Q: What does rev-vdW-DF2 give for the band of the Mo-O stretch of O bonded to Mo and Si (mixed with the skeletal bend at Si bonded to O and three Si; one mode per cell) at the reacting site after the step MoO2Cl2 → MoO2Cl* + Cl* on bare Si(100), with buckled dimers (p(2×2)) (1.2 nm² cell) (remark: the product may have lower forms)?
A: The mean length of the stretching bonds is 1.914 Å.

Q: What does rev-vdW-DF2 give for the band of the O-H stretch of OH bonded to Si (2 modes per cell) at the reacting site before the step O-H* + GaMe3 → O-GaMe2* + CH4 on α-cristobalite SiO2(101) surface with 4.9 single silanol groups per nm² (1.6 nm² cell)?
A: The mean length of the stretching bonds is 0.976 Å.

Task: estimate the DFT-PBEsol result for the band of the antisymmetric N-H stretch of weakly hydrogen-bonded NH2 bonded to Si (5 modes per cell) at the reacting site before the step Mo(CO)6 → Mo(CO)5* + CO on β-Si3N4(0001) with 6.0 NH2/nm² and 6.0 NH/nm² (1.5 nm² cell).
Answer: mean length of the stretching bonds 1.023 Å